DFT results

At the DFT-PBEsol level, wurtzite HgTe (Cmc21 symmetry before relaxation) shows a Voigt–Reuss–Hill shear modulus of 13.60 GPa, a VRH-averaged elastic modulus E of 36.79 GPa, an elastic tensor component C11 of 60.86 GPa, an elastic tensor component C12 of 35.63 GPa, an elastic tensor component C13 of 26.99 GPa and an elastic tensor component C33 of 72.59 GPa. Experiment gives HgTe (F-43m) a shear modulus of 14.6 GPa (290 K, Hill average from single-crystal stiffnesses) and a Young's modulus of 39.4 GPa (290 K, Hill average from single-crystal stiffnesses).
According to PBE+D3(BJ), AsGa3Sb2 in No. 44 (remark: doubtful) has a Voigt–Reuss–Hill shear modulus of 33.48 GPa, a VRH-averaged elastic modulus E of 83.49 GPa, a ν_VRH of 0.247, a Vickers hardness HV from an empirical formula of 5.056 GPa, a speed of sound (longitudinal, polycrystalline) of 4.294 km s⁻¹ and a polycrystalline transverse sound velocity of 2.490 km s⁻¹.
According to DFT-PBEsol, cubic PbTiO3 in Pm-3m (started as Pm-3m) has a Voigt–Reuss–Hill shear modulus of 98.75 GPa, a VRH-averaged elastic modulus E of 252.5 GPa, a total energy with respect to the P4mm structure of 15.93 meV/atom, a ν_VRH of 0.278, a speed of sound (longitudinal, polycrystalline) of 6.208 km s⁻¹ and a polycrystalline transverse sound velocity of 3.440 km s⁻¹. As measured, PbTiO3 (P4mm) has a Young's modulus of 81 GPa (298 K). As measured, PbTiO3 (perovskite, P4mm) has a Poisson's ratio of 0.2 (ceramic, approximate).
According to DFT-PBEsol, AlIn3O6 in No. 146 has a Voigt–Reuss–Hill shear modulus of 77.14 GPa, a VRH-averaged elastic modulus E of 202.2 GPa, an elastic tensor component C11 of 319.5 GPa, an elastic tensor component C12 of 155.3 GPa and an elastic tensor component C13 of 111.1 GPa.
At the SevenNet-l3i5 (machine-learned potential) level, CuF5Li4 in No. 139 shows a Voigt–Reuss–Hill shear modulus of 19.21 GPa, a VRH-averaged elastic modulus E of 52.34 GPa, an elastic tensor component C11 of 103.2 GPa, an elastic tensor component C12 of 49.34 GPa, an elastic tensor component C13 of 48.48 GPa and an elastic tensor component C33 of 77.20 GPa.
At the DFT-PBEsol level, AlGaNP in No. 156 shows a Voigt–Reuss–Hill shear modulus of 62.07 GPa, a VRH-averaged elastic modulus E of 158.5 GPa, an elastic tensor component C11 of 203.6 GPa, an elastic tensor component C12 of 82.16 GPa, an elastic tensor component C13 of 60.96 GPa and an elastic tensor component C33 of 253.3 GPa.
At the PET-OMat-S (machine-learned potential) level, DyHf2Zr in Pmm2 shows a Voigt–Reuss–Hill shear modulus of 52.68 GPa, a VRH-averaged elastic modulus E of 129.3 GPa, a ν_VRH of 0.228, a speed of sound (longitudinal, polycrystalline) of 3.790 km s⁻¹, a polycrystalline transverse sound velocity of 2.251 km s⁻¹ and a Debye temperature from elastic constants of 255.9 K.
According to DFT-PBE, In2N3Y in No. 164 (with the lattice vectors of YSc2N3) has a Voigt–Reuss–Hill shear modulus of 110.8 GPa, a VRH-averaged elastic modulus E of 284.9 GPa, an elastic tensor component C11 of 393.0 GPa, an elastic tensor component C12 of 150.0 GPa and an elastic tensor component C13 of 132.8 GPa.
According to MACE-MPA-0 (machine-learned potential), GaN5Y4 in No. 166 has a Voigt–Reuss–Hill shear modulus of 65.87 GPa, a VRH-averaged elastic modulus E of 173.1 GPa, an elastic tensor component C11 of 268.0 GPa, an elastic tensor component C12 of 114.2 GPa, an elastic tensor component C13 of 81.56 GPa and an elastic tensor component C33 of 302.1 GPa.
According to MACE-MPA-0 (machine-learned potential), Cd2InAl3O8 in Cm has a Voigt–Reuss–Hill shear modulus of 46.67 GPa and a VRH-averaged elastic modulus E of 127.4 GPa.
According to PET-OMat-S (machine-learned potential), Mo6PtAl in Pm-3 has a Voigt–Reuss–Hill shear modulus of 87.93 GPa, a VRH-averaged elastic modulus E of 232.6 GPa, an elastic tensor component C11 of 370.2 GPa, an elastic tensor component C12 of 143.1 GPa and an elastic tensor component C44 of 74.05 GPa.
According to MACE-MPA-0 (machine-learned potential), Cd3Mn2Te5 in No. 166 (remark: not the ground state) has a Voigt–Reuss–Hill shear modulus of 13.35 GPa, a VRH-averaged elastic modulus E of 36.36 GPa, an elastic tensor component C11 of 67.66 GPa, an elastic tensor component C12 of 32.22 GPa, an elastic tensor component C13 of 31.77 GPa and an elastic tensor component C33 of 68.73 GPa.
According to MACE-MPA-0 (machine-learned potential), AlInPSb in No. 156 has a Voigt–Reuss–Hill shear modulus of 25.38 GPa, a VRH-averaged elastic modulus E of 66.52 GPa, an elastic tensor component C11 of 91.30 GPa, an elastic tensor component C12 of 45.24 GPa, an elastic tensor component C13 of 34.01 GPa and an elastic tensor component C33 of 118.3 GPa.
At the SevenNet-0 (machine-learned potential) level, Mo4Nb3TaW4 in No. 8 shows a Voigt–Reuss–Hill shear modulus of 30.29 GPa and a VRH-averaged elastic modulus E of 87.13 GPa.
According to PET-OMat-S (machine-learned potential), CoNi2Ge6 in Immm has a Voigt–Reuss–Hill shear modulus of 31.51 GPa and a VRH-averaged elastic modulus E of 86.94 GPa.
At the PET-OMAD-S (machine-learned potential) level, Ag7Li in No. 225 shows a Voigt–Reuss–Hill shear modulus of 36.45 GPa, a VRH-averaged elastic modulus E of 97.61 GPa, an elastic tensor component C11 of 129.4 GPa, an elastic tensor component C12 of 86.74 GPa, an elastic tensor component C44 of 52.22 GPa and a ν_VRH of 0.339.
According to DFT-PBE, zinc-blende BeS in F-43m has a Voigt–Reuss–Hill shear modulus of 66.29 GPa, a VRH-averaged elastic modulus E of 160.7 GPa, an elastic tensor component C11 of 157.1 GPa, an elastic tensor component C12 of 60.89 GPa and an elastic tensor component C44 of 82.16 GPa.
At the MACE-MPA-0 (machine-learned potential) level, Hf2SiGeO8 in Pmmm shows a Voigt–Reuss–Hill shear modulus of 105.0 GPa, a VRH-averaged elastic modulus E of 269.2 GPa, a ν_VRH of 0.282, a speed of sound (longitudinal, polycrystalline) of 6.821 km s⁻¹, a polycrystalline transverse sound velocity of 3.758 km s⁻¹ and a Debye temperature from elastic constants of 562.3 K.
At the DFT-r2SCAN level, PbSi5Sn2 in No. 111 (with the lattice vectors of Sn2GeSi5) shows a Voigt–Reuss–Hill shear modulus of 45.12 GPa, a VRH-averaged elastic modulus E of 116.7 GPa, an elastic tensor component C11 of 135.1 GPa, an elastic tensor component C12 of 73.70 GPa and an elastic tensor component C13 of 72.24 GPa.
At the PET-OMat-S (machine-learned potential) level, AgCuPt in No. 156 shows a Voigt–Reuss–Hill shear modulus of 53.55 GPa, a VRH-averaged elastic modulus E of 143.7 GPa, an elastic tensor component C11 of 255.1 GPa, an elastic tensor component C12 of 114.8 GPa, an elastic tensor component C13 of 97.15 GPa and an elastic tensor component C33 of 234.1 GPa.
According to SevenNet-l3i5 (machine-learned potential), Sc2CoRuO6 in C2/m has a Voigt–Reuss–Hill shear modulus of 31.64 GPa, a VRH-averaged elastic modulus E of 84.70 GPa, a ν_VRH of 0.339, a speed of sound (longitudinal, polycrystalline) of 5.114 km s⁻¹, a polycrystalline transverse sound velocity of 2.526 km s⁻¹ and a Debye temperature from elastic constants of 373.1 K.
At the PET-MAD-S 1.6 (machine-learned potential) level, Ga2In3P3As2 in Imm2 shows a Voigt–Reuss–Hill shear modulus of 35.18 GPa and a VRH-averaged elastic modulus E of 89.18 GPa.
According to DFT-PBE, InSb in No. 216 (with the lattice vectors of GaSb) has a Voigt–Reuss–Hill shear modulus of 17.74 GPa, a VRH-averaged elastic modulus E of 49.83 GPa, an elastic tensor component C11 of 100.7 GPa, an elastic tensor component C12 of 79.66 GPa and an elastic tensor component C44 of 25.17 GPa. In experiments on unstrained InSb (zincblende, F-43m), the shear modulus is 24.2 GPa (isotropic polycrystal average) and the Young's modulus is 61.9 GPa (isotropic polycrystal average).
At the PET-OMat-S (machine-learned potential) level, PdPtSi2 in Pmc21 shows a Voigt–Reuss–Hill shear modulus of 61.23 GPa, a VRH-averaged elastic modulus E of 162.8 GPa, a ν_VRH of 0.329, a speed of sound (longitudinal, polycrystalline) of 4.962 km s⁻¹, a polycrystalline transverse sound velocity of 2.504 km s⁻¹ and a Debye temperature from elastic constants of 337.4 K.